Computed values

NbTi5C3(010) surface [C2/m] was studied in r2SCAN+rVV10, where its work function equals 3.55 eV.

ScAg5 [P-62m] was studied in DFT-r2SCAN, where its computed band gap equals 0.00 eV.

Al2Ge2O7 [C2/c] (temperature: 300, mass of: Al, mass: 65.4) was studied in Boltzmann equation in r2SCAN, with Al's mass set to 65.4, where its orientation-averaged phonon thermal conductivity at room temperature from the Boltzmann transport equation using r²SCAN and a modified mass for one element equals 11.78 W/m·K, its phonon thermal conductivity κ_ph in the highest-κ direction at room temperature, from the Boltzmann equation with r2SCAN and a modified mass for one element equals 12.20 W/m·K, its smallest principal component of the lattice thermal conductivity tensor at room temperature from the Boltzmann transport equation with r²SCAN and a modified mass for one element equals 11.18 W/m·K, its lattice thermal conductivity anisotropy κ_max/κ_min at room temperature with one element's mass changed (BTE, r2SCAN) equals 1.09, its orientationally averaged lattice thermal conductivity κ_l at room temperature with monoisotopic elements and mass substitution on one species (Peierls–Boltzmann equation, r2SCAN) equals 11.88 W/m·K and its mean phonon Γ/ω at room temperature (r2SCAN BTE, atomic mass of one species altered) equals 1.39 %.

Within r2SCAN, with independent particles, InCd2AgBa3 [Cmcm] is found to have an imaginary part of the film's refractive index at 193 nm of 1.30 and an optical constant n of the film at a wavelength of 193 nm of 0.68.

Within DFT-r2SCAN, kesterite ZnAg2SiS4 is found to have a lattice thermal conductivity along the most conductive direction at room temperature (BTE, r2SCAN) of 0.82 W/m·K.

Within AMSET without the carriers' screening of phonons (r2SCAN's bands fitted to HSE06's, with spin-orbit coupling), InZnAsS [R3m] is found to have a μ_p at 600 K from AMSET of 45 cm²/Vs, a (S²σ)_max for hole doping (AMSET, T = 600 K) of 9.8 μW/(cm K²), a S (AMSET, p = 10¹⁹ cm⁻³, T = 600 K) of 297 uV/K, a p-type zT_max at 600 K for an assumed κ_lat of 0.33, a μ_h (AMSET, 600 K, second-best axis) of 65 cm²/Vs and an inverse hole lifetime due to polar phonons in the impurity-free crystal at 600 K of 90.9 per ps.

ZrTa2B4 [Immm] (compare: mixture) was studied in RPBE against the same mixture relaxed again, where its ΔE_RPBE vs. competing-phase mixture equals 22 meV atom⁻¹.

Within Meep, on r2SCAN, ReGd2C2 [Pnma] is found to have an extinction ratio of the wire-grid polariser at a wavelength of 365 nm of 25.1 dB and a wire-grid polarizer transmittance at 365 nm of 66 %.